At the MACE-MPA-0+D3(BJ) (machine-learned potential) level, a neutral F vacancy defect (v_F) in CaF₂ in #139 (under +1.5% of biaxial strain in the (001) plane, 24-atom cell, Ca-rich) shows a formation enthalpy of 0.52 eV.

Experiment gives Cd (hexagonal close-packed, P63/mmc) a work function of 4.07 eV (photoelectric). At the r²SCAN+rVV10 level, the (100) surface plane of Cd in #139 (13.4 Å film) shows a WF of 3.99 eV.

According to SevenNet-l3i5 (machine-learned potential), neutral Al on the Ga site (Al_Ga) in ordered Ga₀.₅Al₁.₅O₃ in #146 (40-atom cell, from the pure elements) has a formation enthalpy of -2.97 eV.

At the PBEsol level, HfTiN in #31 shows a density of states N(E) averaged over approximately EF ± 0.2 eV of 0.454 states/eV per atom.